{"formula": "triclinic C₇H₁₁NO₅", "sg": "P1̄, no. 2", "case": "-2% strain applied along the [010] axis", "xc": "rVV10", "remark": "doubtful", "direction-averaged hole mass mh (harmonic mean) [m0]": 5.801}
{"formula": "rhombohedral Al₃NO₇", "sg": "R3m, no. 160", "xc": "r2SCAN", "Voigt–Reuss–Hill shear modulus [GPa]": 71.29, "aggregate Young's modulus Y (VRH) [GPa]": 182.6, "second-order elastic constant C11 [GPa]": 247.2, "second-order elastic constant C12 [GPa]": 110.5, "second-order elastic constant C13 [GPa]": 71.31}